{"compound": "HCl adsorbed on hydroxylated monoclinic HfO2(-111) with 2.3 × 10¹⁴ terminal and 2.3 × 10¹⁴ bridging OH per cm²", "system": "coverage 0.76 per nm², reacted: split into Cl (on Hf) and H (on O), 1 Cl-H bond opened", "method": "HSE06-D3//r²SCAN+rVV10", "remark": "not checked against measurements; other products may be lower", "reactive adsorption energy from the gas (negative if exothermic) [eV]": -1.70}
{"compound": "TiN(111) with 1 ML NH on the next N sites and adsorbed Cl2", "system": "coverage 1.08 per nm², reacted: split into 2 × Cl (on Ti), 1 Cl-Cl bond opened", "method": "rev-vdW-DF2", "remark": "not checked against measurements; an idealized termination", "reactive adsorption energy from the gas (negative if exothermic) [eV]": -2.82}
{"compound": "AlHMe2 adsorbed on bare Si(100), with buckled dimers (p(2×2))", "system": "coverage 0.85 per nm², reacted: split into AlCH4 (on Si) and CH3 (on Si), 1 Al-C bond opened", "method": "rev-vdW-DF2//r²SCAN+rVV10", "remark": "the same calculation in r2SCAN+rVV10 missed its lab check; counts from the monomer, though the vapour can be largely dimers; other products may be lower", "reactive adsorption energy from the gas (negative if exothermic) [eV]": -2.73}
{"compound": "atomic F adsorbed on α-cristobalite SiO2(101) with 4.9 single silanols per nm²", "system": "coverage 0.61 per nm², reacted: HF (with H from the surface, unbound)", "method": "RPBE-D3//r²SCAN+rVV10", "remark": "the same calculation in r2SCAN+rVV10 missed its lab check; other products may be lower", "reactive adsorption energy from the gas (negative if exothermic) [eV]": -1.13}
{"compound": "HCl/Ge(100) adsorption system, bare p(2×2) substrate with buckled dimers", "system": "coverage 0.78 per nm², reacted: split into Cl (on Ge) and H (on Ge), 1 Cl-H bond opened", "method": "ωB97M-V//r²SCAN+rVV10", "remark": "the same calculation in r2SCAN+rVV10 missed its lab check; other products may be lower", "reactive adsorption energy from the gas (negative if exothermic) [eV]": -2.05}
{"compound": "(benzene)(1,3-cyclohexadiene)ruthenium adsorbed on Si0.5Ge0.5(100)-(2×1), with one H on each dimer atom", "system": "coverage 0.82 per nm², reacted: RuC12H15 (with H from the surface, on Si), 3 Ru-C bonds opened", "method": "rev-vdW-DF2//r²SCAN+rVV10", "remark": "not checked against measurements; one random arrangement of the alloy; other products may be lower", "reactive adsorption energy from the gas (negative if exothermic) [eV]": -0.52}
{"compound": "SF6 on the bare molybdenum (110) surface", "system": "coverage 0.89 per nm², reacted: split into S (on Mo) and 6 × F (on Mo), 6 S-F bonds opened", "method": "rev-vdW-DF2", "remark": "the same calculation in r2SCAN+rVV10 missed its lab check; other products may be lower", "reactive adsorption energy from the gas (negative if exothermic) [eV]": -15.24}
{"compound": "SiH4 adsorbed on a clean amorphous Al2O3 surface", "system": "coverage 0.90 per nm², reacted: split into SiH3 (on O) and H (on Al), 1 Si-H bond opened", "method": "HSE06-D3//r²SCAN+rVV10", "remark": "not checked against measurements; one small patch, and a learned potential made the glass; other products may be lower", "reactive adsorption energy from the gas (negative if exothermic) [eV]": -1.51}
{"compound": "SiMe3(OMe) adsorbed on bare θ-TaN(0001), ending in Ta", "system": "coverage 1.12 per nm², reacted: split into SiC3H9O (on Ta), CH2 (on Ta) and H (on Ta), 1 Si-C and 1 C-H bonds opened", "method": "vdW-DF2", "remark": "the same calculation in r2SCAN+rVV10 missed its lab check; the surface is metastable, as it has a lower form; other products may be lower", "reactive adsorption energy from the gas (negative if exothermic) [eV]": -3.07}
{"compound": "HF adsorbed on bare wurtzite ZnO(10-10)", "system": "coverage 0.75 per nm², reacted: split into F (on Zn) and H (on O), 1 F-H bond opened", "method": "rev-vdW-DF2//r²SCAN+rVV10", "remark": "not checked against measurements", "reactive adsorption energy from the gas (negative if exothermic) [eV]": -1.33}
{"compound": "SiH4 on the bare cobalt (0001) surface", "system": "coverage 1.19 per nm², reacted: split into SiH3 (on Co) and H (on Co), 1 Si-H bond opened", "method": "r²SCAN+rVV10", "remark": "this method missed its lab check", "reactive adsorption energy from the gas (negative if exothermic) [eV]": -2.32}
{"compound": "RuO4 over a complete fcc-hollow H adlayer on Ru(0001)", "system": "coverage 0.99 per nm², reacted: RuO4H (with H from the surface, on Ru)", "method": "rev-vdW-DF2", "remark": "not checked against measurements; other products may be lower", "reactive adsorption energy from the gas (negative if exothermic) [eV]": -1.81}
{"compound": "atomic N adsorbed on chlorinated rutile TiO2(110), with 2.6 terminal Cl and 2.6 bridging Cl per nm²", "system": "coverage 0.87 per nm², reacted: NCl (with Cl from the surface, on Ti)", "method": "ωB97M-V//r²SCAN+rVV10", "remark": "not checked against measurements; depends on the slab's thickness; other products may be lower", "reactive adsorption energy from the gas (negative if exothermic) [eV]": -1.69}
{"compound": "atomic N adsorbed on fluorinated rutile SnO2(110), with 4.7 terminal F and 4.7 bridging F per nm²", "system": "coverage 0.78 per nm², reacted: NF (with F from the surface, on Sn)", "method": "HSE06-D3//r²SCAN+rVV10", "remark": "not checked against measurements; depends on the slab's thickness; other products may be lower", "reactive adsorption energy from the gas (negative if exothermic) [eV]": -0.46}
{"compound": "MoCl5 on AlN(0001) where each top Al atom carries either NH2 (three in four) or NH3 (one in four)", "system": "coverage 1.00 per nm², reacted: split into MoNH2Cl4 (with NH2 from the surface, unbound) and Cl (on Al), 1 Mo-Cl bond opened", "method": "r²SCAN+rVV10", "remark": "not checked against measurements; the slab has an unscreened polarization field; other products may be lower", "reactive adsorption energy from the gas (negative if exothermic) [eV]": -1.63}
{"compound": "MoF6 adsorbed on amorphous Si3N4 (NH2: 4.3 nm⁻², NH: 4.3 nm⁻²)", "system": "coverage 0.86 per nm², reacted: split into MoF5 (on N) and F (on Si), 1 Mo-F bond opened", "method": "HSE06-D3//r²SCAN+rVV10", "remark": "not checked against measurements; one small patch, and a learned potential made the glass; the surface is metastable, as it has a lower form; other products may be lower", "reactive adsorption energy from the gas (negative if exothermic) [eV]": -3.67}